DFT results

Crystal  Case  Functional  Remark  Fermi-referenced Mo 3d5/2 XPS binding energy calibrated to a single measured peak [eV]  ΔEB(Mo 3d5/2) relative to the substrate line [eV]  ΔBE_initial(Mo 3d5/2) vs. substrate peak [eV]  Core-hole screening contribution to the Mo 3d5/2 BE shift relative to the substrate signal [eV]
Mo(110), with half a layer of O in threefold hollows (2×1)  surface Mo atom (bonded to 2 O, H and 10 Mo; 1.1 Å below the adsorbate-free surface's top heavy atom) beside reacted GeH4 (split into GeH3 (on Mo) and H (on Mo)), coverage 0.89 per nm²  r²SCAN ΔSCF on r²SCAN+rVV10 geometries  its lab check passed, but had no case like this; other products may be lower  228.30  0.41  0.51  -0.10